Calculated properties

Q: What does r2SCAN+rVV10 give for HNMe2 adsorbed on bare rutile GeO2(110) (molecular adsorption, coverage 0.93 nm⁻²)?
A: The Bader charge on the adsorbate (net, positive for electron loss) is 0.22 e and the VL shift upon adsorption is -1.24 eV.

Task: estimate the harmonic transition-state theory on optB88-vdW//rev-vdW-DF2 result for the reaction Ti(N(CH3)2)2(HCl)N* → Ti(N(CH3)2)2N* + HCl* on N/Ti-terminated TiN(100) (remark: the same calculation in rev-vdW-DF2 missed its lab check on barriers; only an estimate, as no saddle converged; a reactant or product has no intact minimum).
Answer: log10 of the forward rate constant in s⁻¹ at 200 °C 5.8, log10 of the forward rate constant in s⁻¹ at 300 °C 6.8 and log10 of the forward rate constant in s⁻¹ at 400 °C 7.5

Task: estimate the r2SCAN with semicore states result for an O atom (bonded to 2 In, 1 Ga and 1 Zn at 1.93 to 2.27 Å) in amorphous 3:2:1 indium-gallium-zinc oxide (melt-quench model no. 7, without defects) (remark: such values missed their lab check; a learned potential made the glass).
Answer: electric quadrupole coupling constant C_Q of the O-17 nucleus 3.19 MHz

Task: estimate the HSE06 result for an O atom (bonded to 1 H at 0.97 Å and 2 Hf at 2.15 to 2.26 Å; bonded to the added H; 4.7 Å into the amorphous HfO2 from the SiO2/HfO2 interface nearest the channel's lower face) at interstitial H (charge +1; 5.2 Å into the amorphous HfO2 from the SiO2/HfO2 interface nearest the channel's lower face) in a stack of HfO2/SiO2 (IL)/Si(110) (remark: one small model of the interface; includes a wider rearrangement of the stack).
Answer: IAO partial charge on O in the ground state -0.81 e

Task: estimate the RPBE//rev-vdW-DF2 result for the reaction Mo((CH3)3CN)2(N(CH3)2)2* → Mo((CH3)3CN)(N(CH3)2)2* + (CH3)3CN* on Mo(110) precovered with 5.7 CH3 per nm² (1.75 nm² cell) (remark: getting through the layer probably has a higher barrier).
Answer: transition-state energy relative to the gas-phase reactant 5.01 eV

Q: What does r2SCAN give for C in an interstice of the coincidence-type interphase boundary between (110)-oriented tetragonal MoSi2 and (0001)-oriented, N-terminated WC-type TaN (1 solute per 0.71 nm², 4:9 surface unit cell match, twist angle 0.1°, TaN strain 2.8% and 2.5%) (remark: this method missed its lab check; an idealized interface, with no sites tried inside the TaN; the fracture surfaces are metastable; the host has moments that may be an artifact)?
A: The change in Griffith work of interfacial separation per solute atom (Rice-Wang, negative if embrittling), solute on the TaN fracture surface is 0.73 eV and the ΔW_sep (solute on the TaN fracture surface) is 0.17 J/m2.

Task: estimate the r2SCAN result for CoSi [P213] (B20 structure, (001)[010] slip system sheared, remaining stresses relaxed) (remark: not checked against measurements).
Answer: critical engineering shear strain at the stress peak 16.4 %

Q: What does rev-vdW-DF2 give for a single P adatom on bare ZrN(100) (remark: the same calculation in r2SCAN+rVV10 missed its lab check on barriers; the program warned about an electronic state)?
A: The ΔE_hop, easy direction is 1.378 eV.

Task: estimate the HSE06 result for the point defect Ni_i in zircon-type HfSiO4 (remark: a lower state may be missing; a charge may not be stable; a further charge may be stable; this method missed its lab check).
Answer: maximum stable charge state 3 e

Q: What does PBEsol on HSE06 geometries give for Sc_Zr–Sc_Zr in monoclinic ZrO2 [P21/c] (charge -1, spin 1/2, about C1 symmetry, nucleus: Sc with 7 O at 2.06 to 2.27 Å, part of the defect, 2.15 Å from the atom with the most spin) (remark: this charge is never the stable one)?
A: The atomic spin population (Voronoi partitioning) is -0.011 electrons.

Task: estimate the LC-ωPBE-D3(BJ)/SMD//B3LYP-D4 with no outer waters result for the aqueous conversion of [Ge(H3SiO4)2(OH)4]²⁻ (octahedral, singlet, ligand bound by 2 O, protonated at O ×6) to [Ge(H2SiO4)(H3SiO4)(OH)3]²⁻ (trigonal bipyramidal, singlet, ligand bound by 2 O, protonated at O ×5) (balanced by liquid water; ligand, in any protonation state: silicate) (remark: not checked against measurements).
Answer: standard free energy change ΔG° at 25 °C -8.8 kJ mol⁻¹

Q: What does rev-vdW-DF2 give for the sublimation Al2(C11H23NO3)2(Me)2(s) → Al2(C11H23NO3)2(Me)2(g) (C11H23NO3 has SMILES COCCN(CC(C)(C)[O-])CC(C)(C)[O-]) (P-1 phase, molecular solid, 1 formula unit in each primitive cell) (remark: this method missed its lab check on differences between like compounds; probably too high, as the crystal has no thermal expansion or disorder)?
A: The molar sublimation entropy Δ_subS_m(298 K, 1 bar) is 302 J/(mol K).

Task: estimate the r2SCAN result for Zr_Al–N_O in α-Al2O3 (global-minimum configuration found for each charge state) (remark: the supercell may bias an open shell's anisotropy; not checked against measurements).
Answer: rate of change of the formation energy with equibiaxial tensile strain in (001), charge +1, Fermi level at the top of the valence band -280 meV/%, strain derivative of the defect formation energy for uniaxial stress along [100] (tensile strain positive), charge state +1, EF at the VBM, minimum over defect orientations -113 meV/% and formation energy change per unit tensile strain under [100] uniaxial stress, highest value over orientations, q = +1, EF at the valence band maximum -89 meV/%

Q: What does transition-state theory on RPBE with PBEsol's prefactor give for Au/Rh(111) (single adatom, 1.5% biaxial tensile strain) (remark: not checked against measurements)?
A: The per-path rate constant for hopping in the lowest-barrier direction at 25 °C is 1.5e+10 s⁻¹ and the per-path rate constant for hopping in the lowest-barrier direction at 100 °C is 3.6e+10 s⁻¹.

Q: What does CCSD(T)//ωB97X-D3(BJ) give for the gas-phase dissociation MgH(NEt2) → MgH + NEt2 (remark: not checked against measurements)?
A: The bond cleavage energy at 0 K is 3.17 eV.

Task: estimate the RPBE on r2SCAN+rVV10 geometries result for a polar o-phase (Pca21) Hf0.5Zr0.5O2 (001) layer between two grounded Si-terminated CoSi2 (001) contacts (8 cation planes thick, ordered alloy, fluorite-type CoSi2 strained to fit the film, abrupt single-domain model, polarization counted from cubic fluorite, with 1/2 O removed for each outermost cation at its top interface, at the bottom electrode) (remark: the same calculation in r2SCAN+rVV10 missed its lab check; the electrode is strained by up to 5.1%; includes any change in the interface's bonding).
Answer: electron barrier with polarization pointing away from the electrode minus that with it pointing toward the electrode -0.11 eV

Q: What does LAK on r2SCAN geometries give for an O atom (bonded to 1 In and 3 Zn at 1.89 to 2.21 Å) in a-In-Zn-O (cation ratio In:Zn = 1:1) (melt-quench model no. 5, without defects) (remark: such values missed their lab check; a learned potential made the glass)?
A: The electric quadrupole coupling constant C_Q of the O-17 nucleus is 2.19 MHz.

Task: estimate the HSE06 result for Ga on As's site next to Ga on As's site in zinc-blende GaAs [F-43m] (charge -1, spin 1/2, about C1 symmetry, nucleus: Ga with 4 Ga at 2.39 to 2.55 Å, part of the defect and with the most spin) (remark: sensitive to the k-mesh).
Answer: atomic spin population (Voronoi partitioning) 0.236 electrons, Ns↑ − Ns↓ in the atom's PAW sphere -0.001 electrons, p contribution to the site's PAW-sphere spin magnetisation 0.195 electrons and d-orbital spin population in the atom's PAW sphere 0.010 electrons

Q: What does HSE06 on r2SCAN geometries give for InAs (F-43m) with 6.25% of the As atoms replaced by N (1.1×10²¹ cm⁻³) (without spin-orbit coupling, r2SCAN+rVV10 cell size and shape kept as before doping, periodically spaced neutral dopants) (remark: not checked against measurements; the doped cell's gap is inverted; the doped cell is a semimetal)?
A: The valence-band shift ΔEv relative to the undoped crystal, aligned at the host cores is -0.060 eV, the unfolded spectral weight of the valence band maximum is 91 %, the N-projected weight of the valence-band edge is 2.6 %, the shift of the conduction band minimum on doping, referenced to the host atomic cores is -0.508 eV, the Bloch character retained by the conduction band edge is 85 % and the N share of the CB edge is 4.2 %.

Task: estimate the PBEsol + non-self-consistent spin-orbit coupling on rescaled r2SCAN geometries result for a self-supporting film (orientation (0001), thickness 2.2 nm) of NbSi2 [P6222] (conduction along [10-10] at 300 K, 10 atomic planes thick) (remark: not checked against measurements).
Answer: ballistic electrical conductance per unit width with a rigid -0.2 eV shift of the Fermi level 10.0 G₀/nm, ballistic electrical conductance per unit width with a rigid -0.1 eV shift of the Fermi level 10.5 G₀/nm, ballistic electrical conductance per unit width with a rigid +0.1 eV shift of the Fermi level 9.71 G₀/nm and ballistic electrical conductance per unit width with a rigid +0.2 eV shift of the Fermi level 9.33 G₀/nm

Task: estimate the rev-vdW-DF2//r2SCAN+rVV10 result for the etch step (*N)2(*NH)SiF + HF(g) + NH3(g) → (*N)2SiF2···*NH2 + NH3(g) (HF adding across the Si-N back bond (to *NH), with NH3 as the proton's relay) on amorphous Si3N4 with 4.3 F and 4.3 NH per nm² (at the Si that starts bonded to F at 1.59, N at 1.69, N at 1.80 and N at 1.84 Å, 1.16 nm² cell) (remark: not checked against measurements; one patch of a glass that a learned potential made; one site of one small amorphous model; the surface is metastable, as it has a lower form).
Answer: combined adsorption energy E_ads of both molecules in the pre-reaction complex (negative if favourable) -1.39 eV

Task: estimate the optB88-vdW//rev-vdW-DF2 result for the reaction HCl* → Cl* + H* on Si-terminated tetragonal WSi2(112) precovered with 7.2 N per nm² (1.24 nm² cell) (remark: the same calculation in rev-vdW-DF2 missed its lab check on clean surfaces' barriers; the saddle has no imaginary mode on a rigid slab; the surface itself rearranges).
Answer: TS energy shift, covered minus clean surface, gas-referenced -0.19 eV

Task: estimate the binary-encounter-Bethe (BEB) theory on G0W0 levels//ωB97X-D3(BJ) result for gaseous Ni(CO)3(PF3) (name: tricarbonyl(trifluorophosphine)nickel) (remark: not checked against measurements).
Answer: maximum total ionisation cross section by electron impact 18.4 Å² and E(σ_max) for electron-impact ionization 108 eV

Q: What does HSE06 on r2SCAN geometries give for an extra Rh atom in amorphous TiSi2O6 (charge 0, mean over cells) (remark: not checked against measurements; a learned potential made the glass)?
A: The diffusion barrier for 10 Å of travel starting at the global-minimum site is 1.22 eV.

Task: estimate the rev-vdW-DF2 result for Co(acac)2 adsorbed on Si-terminated CoSi2(111) precovered with 4.0 CH3 per nm² (1.49 nm² cell, acac: acetylacetonate) (remark: the surface itself rearranges).
Answer: minimum bond length from adsorbed-species cobalt to surface silicon 2.21 Å, shortest bond from adsorbate Co to surface Co 2.63 Å, minimum bond length from adsorbed-species carbon to surface cobalt 2.05 Å, minimum bond length from adsorbed-species oxygen to surface silicon 1.75 Å, minimum bond length from adsorbed-species carbon to surface silicon 2.02 Å and maximum C–C bond distance in the adsorbate 1.53 Å

Q: What does r2SCAN give for a Ga atom (neighbours O at 1.84, 1.86, 1.87 and 1.89 Å; nearest metal Ga at 2.84 Å; 6.2 Å from the defect) at an O vacancy holding one H (charge 0; as H on metal; the missing O was bonded to 1 In, 1 Ga and 1 Zn; nearest metals Zn at 2.3 Å, Ga at 2.4 Å, In at 2.6 Å, Ga at 2.9 Å and Zn at 3.1 Å) in amorphous In-Ga-Zn oxide (In:Ga:Zn = 1:4:1) (remark: not checked against measurements; a learned potential made the glass; this method's Ga and In couplings were 30 to 70% too small in two measured radicals; the isotropic part lacks core polarization; this form is never the stable one in HSE06)?
A: The Ga-69 isotropic HFCC is 62.8 MHz, the smallest-magnitude principal value of the ⁶⁹Ga hyperfine tensor is 60.7 MHz, the ⁶⁹Ga hyperfine principal value (intermediate in magnitude) is 61.2 MHz and the principal ⁶⁹Ga hyperfine coupling constant of largest magnitude is 66.6 MHz.

Task: estimate the harmonic transition-state theory on rev-vdW-DF2 result for AlH(CH3)2* + CuCl* → AlH(CH3)2Cl* + Cu* on Al/Cu-terminated θ-CuAl2(101) (remark: this method missed its lab check on barriers; a bond is so stretched that an adsorbate may be little more than its pieces; further bonds break past the saddle).
Answer: log10 of the reverse rate constant in s⁻¹ at 300 °C, per site at unit coverages 9.2

Q: What does r2SCAN on r2SCAN+rVV10 geometries give for the reaction Si-CH3 + CH3OH → Si-OCH3 + CH4 of one molecule with one Si-CH3 bond in methylated silica glass (SiCOH) with equal numbers of methyl groups and Si atoms (simulation cell Si22C22O33H66) (scission of one 1.85 Å bond chosen for its low-lying transition state, with 2 O and 2 C around the attacked silicon and 3 H and 1 Si around the leaving carbon, whose other bonds lie 111°, 111° and 112° from it) (remark: the same calculation in r2SCAN+rVV10 missed its lab check on reaction energies; the glass is a bond-switching model)?
A: The energy of reaction (referenced to the free gas and pristine glass, with the byproduct desorbed to the gas phase, negative when favorable) is -1.23 eV.

Q: What does r2SCAN ΔSCF on r2SCAN+rVV10 geometries give for a surface Zn atom (bonded to 3 O, and to O of the adsorbate; 1.2 Å below the adsorbate-free surface's top heavy atom; one of 2 alike) beside reacted acetic acid (split into C2H3O2 (on Zn) and H (on F)) on fluorinated wurtzite ZnO(0001), with 5.6 bridging F per nm² (coverage 0.92 per nm²) (remark: its lab check passed, but had no case like this; the slab has an unscreened polarization field; other products may be lower)?
A: The Zn 2p3/2 final-state shift vs. the substrate line is 0.39 eV.

Q: What does HSE06-D3(BJ)//r2SCAN+rVV10 give for the etch step H2O2(g) → H2O (near the surface, with no covalent bond to it) + O (on a further Ge and its neighbour Ge), with the surface's Ge-Ge and Ge-Ge parted (the first reaction of H2O2 near the Ge-Ge back bond of (*Ge)(*Si)(*SiH)GeH) on H-terminated Si0.5Ge0.5(100)-(2×1) with one H per dimer atom (near the site: one Ge that starts bonded to Si at 2.38, Ge at 2.44, Ge at 2.44 and Ge at 2.46 Å, 1.22 nm² cell) (remark: its k-points omit Γ, so the gap may be too wide; one random arrangement of the alloy)?
A: The theoretical Eg of the thin slab before reaction, surface states included is 2.07 eV, the E_HOMO − E_vac of the slab before reaction is -5.26 eV, the vacuum-referenced lowest unoccupied eigenvalue of the slab prior to the step is -3.19 eV, the theoretical Eg of the thin slab at the TS, surface states included is 0.74 eV and the theoretical band gap of the thin slab with adsorbed products, including surface states is 0.93 eV.

Q: What does HSE06 on r2SCAN geometries give for an O atom (bonded to 1 Ga and 2 Zn; 2.98 Å from the defect) (the higher in coupling of 2 such) at interstitial H (charge -1; as H on metal; nearest metals Zn at 1.7 Å, Zn at 1.8 Å, Zn at 2.8 Å, Zn at 3.3 Å and Zn at 3.4 Å) in a-Ga-Zn-O (cation ratio Ga:Zn = 1:5) (remark: such values missed their lab check; a learned potential made the glass; usually not the lowest form at this charge)?
A: The electric quadrupole coupling constant C_Q of the O-17 nucleus is 5.31 MHz.

Q: What does RPBE on r2SCAN geometries give for Be migration by the vacancy mechanism in Ti2CN [I41/amd] (an ordered alloy, on Ti's site, paired with a vacancy of Ti) (remark: the same calculation in r2SCAN missed its lab check)?
A: The activation energy for diffusion with a frozen-in vacancy concentration is 3.15 eV.